Calculated properties

At the r2SCAN+rVV10 on r2SCAN geometries level, cleavage through a sheet of W on Mo sites in the (100) plane of Mo (Im-3m) (2.52 W per nm² or 1 per 4 primitive cells of the plane, neutral cell, cut between atomic planes 1.58 Å apart) (remark: not checked against measurements; r2SCAN probably overstates the clean faces' magnetism) shows a change in the work of rigid separation from the pure host value, per tungsten atom of 0.55 eV, an ideal cleavage strength (rigid separation, estimated at the opening where the r2SCAN stress peaks) of 46.0 GPa and a relative change in cohesive strength vs. the pure crystal (estimated at the r2SCAN peak-stress separation) of 3.1 %.